At the DFT-r2SCAN level, MgSc2O (space group #160) shows a R at λ = 450 nm of 49 %, a R at λ = 550 nm of 54 %, a R at λ = 633 nm of 56 % and a R at λ = 650 nm of 58 %.

At the r²SCAN+rVV10 level, SnAs2 (space group #205) shows an interband imaginary permittivity ε″ at 0.5 eV of 32, an interband imaginary permittivity ε″ at 0.75 eV of 19, an interband imaginary permittivity ε″ at 1 eV of 14, an interband imaginary permittivity ε″ at 1.25 eV of 12, an interband imaginary permittivity ε″ at 1.5 eV of 15 and an interband imaginary permittivity ε″ at 2 eV of 24.

At the DFT-r2SCAN level, Al5Zr3 (space group #63) shows a closest Al–Al contact distance of 2.64 Å and a Zr–Al nearest-neighbor distance of 2.74 Å.

At the DFT-r2SCAN level, Ga2AuPtSr (space group #129) shows a plasma frequency ωp of 4.77 eV, an RMS Fermi velocity of 6.24 ×10⁵ m/s, an electrical resistivity times electron MFP of 14.0 ×10⁻¹⁶ Ω m², a smallest intraband plasma frequency of 3.66 eV, a largest principal plasma frequency of 5.23 eV and a ρλ product along the best axis of 11.4 ×10⁻¹⁶ Ω m².

According to DFT-r2SCAN, Rh4Hf3Y (space group #166) has a shear modulus of 48.2 GPa, a tensile modulus of 128 GPa, a ν of 0.33, a density of 11.6 g cm⁻³, a bulk modulus of elasticity of 112 GPa and a Ranganathan–Ostoja-Starzewski anisotropy index of 0.69.

According to r²SCAN+U, FrMnF4·2H2O (space group C2/c) has a formation enthalpy of -2.0 eV/atom.

At the DFT-r2SCAN level, Na3NbF8 (space group C2/c) shows a me* (DOS) of 11 m₀, an electron effective density of states (Nc) at 300 K of 9.6e+20 cm⁻³, an energy separation between the two lowest conduction bands of 0.00 eV, a hole mass of 22 m₀, a hole density-of-states effective mass of 17 m₀ and a Nv at 300 K of 1.8e+21 cm⁻³.

At the r²SCAN+rVV10 level, BiPd2Ba (space group #59) shows a single-crystal elastic constant C11 of 108 GPa, a single-crystal elastic constant C12 of 23.3 GPa, a single-crystal elastic constant C13 of 39.0 GPa, a single-crystal elastic constant C22 of 70.5 GPa, a single-crystal elastic constant C23 of 35.8 GPa and a single-crystal elastic constant C33 of 72.1 GPa.

According to r²SCAN+U, RhCrZnO4 (space group #74) has a maximum local spin magnetic moment μ_spin within a sphere of 2.44 Bohr magnetons and a relative energy of the lowest-lying non-altermagnetic spin structure (lowest altermagnet taken as zero) of -1.0 meV per magnetic atom.

At the DFT-r2SCAN level, PtPd2Fe (space group #123) shows a local magnetic moment on Fe of 3.35 Bohr magnetons, a local magnetic moment on Pd of 0.35 Bohr magnetons and a local magnetic moment on Pt of 0.12 Bohr magnetons.

At the r²SCAN+rVV10 level, C8H7CoNO5 (space group #2) shows a single-crystal elastic constant C11 of 57.8 GPa, a single-crystal elastic constant C12 of 30.2 GPa, a single-crystal elastic constant C13 of 26.6 GPa, a single-crystal elastic constant C22 of 30.5 GPa, a single-crystal elastic constant C23 of 25.5 GPa and a single-crystal elastic constant C33 of 117 GPa.

At the r²SCAN+rVV10 level, Y2Sb2O (space group #12) shows an interband ε2 averaged over 800–2500 nm of 6.8.

According to DFT-r2SCAN, YCo2Sb2 (space group I4/mmm) has an interband imaginary permittivity ε″ at 3 eV of 11 and an interband imaginary permittivity ε″ at 5 eV of 8.5.

At the DFT-r2SCAN level, Ir4YCa (space group #216) shows a main component Vzz of the EFG tensor at Ca of 0.00 ×10²¹ V/m² and a main component Vzz of the EFG tensor at Y of 0.00 ×10²¹ V/m².

At the DFT-r2SCAN level, La10Sn4O3 (space group I4/mmm) shows a mean Bader atomic volume of lanthanum of 25.1 Å3, a mean Bader atomic volume of tin of 44.7 Å3 and a mean Bader atomic volume of oxygen of 12.5 Å3.

At the DFT-r2SCAN level, AlAg2 (space group #62) shows an interband imaginary permittivity ε″ at 0.5 eV of 44, an interband imaginary permittivity ε″ at 0.75 eV of 20, an interband imaginary permittivity ε″ at 1 eV of 12, an interband imaginary permittivity ε″ at 1.25 eV of 12, an interband imaginary permittivity ε″ at 1.5 eV of 17 and an interband imaginary permittivity ε″ at 2 eV of 14.

According to DFT-r2SCAN, SrMg5In7 (space group Imm2) (remark: metallic, and in good metals electrons carry most of the heat) has a K/G of 2.28, a P-wave velocity VP of 3.60 km s⁻¹, a speed of sound (transverse waves) of 1.89 km s⁻¹, a vm of 2.12 km s⁻¹, a characteristic Debye temperature Θ of 216 K and a κ_min of 0.48 W/(m·K).

According to r²SCAN+U, TlPu2Cl6 (space group C2/m) has a Pu–Cl nearest-neighbor distance of 2.80 Å and a Tl–Cl nearest-neighbor distance of 3.23 Å.

According to DFT-r2SCAN, Ir7Sn4B3 (space group P63/m) has a worst-axis resistivity scaling figure of merit ρ0 × λ of 34.8 ×10⁻¹⁶ Ω m².

According to r²SCAN+rVV10, Bi3InBa3 (space group #176) has a me* in the ab plane of 0.34 m₀ and an electron effective mass me* along the c direction of 0.48 m₀.

At the DFT-r2SCAN level, BiEuSrBaO6 (space group #2) shows a main component Vzz of the EFG tensor at Ba of -6.29 ×10²¹ V/m², a barium electric field gradient (EFG) asymmetry parameter of 0.30, a Ba quadrupolar coupling magnitude of 35.9 MHz, a highest nuclear quadrupole resonance frequency of barium of 18.2 MHz, a main component Vzz of the EFG tensor at Sr of -6.11 ×10²¹ V/m² and a strontium electric field gradient (EFG) asymmetry parameter of 0.21.

At the r²SCAN+rVV10 level, KBiGeTe3 (space group P3m1) shows an atomic volume of 33 Å3/atom.

At the DFT-r2SCAN level, AlGdCaO4 (space group #107) shows a me* (DOS) of 0.86 m₀, an electron effective density of states (Nc) at 300 K of 2e+19 cm⁻³, an energy of the next same-spin conduction band above the lowest conduction band of 0.52 eV, a hole mass of 1.3 m₀, a hole density-of-states effective mass of 3.3 m₀ and a Nv at 300 K of 1.5e+20 cm⁻³.

At the DFT-r2SCAN level, ZnPtNi2 (space group #123) shows a worst-axis resistivity scaling figure of merit ρ0 × λ of 9.59 ×10⁻¹⁶ Ω m² and a spin polarization of the current of 24 %.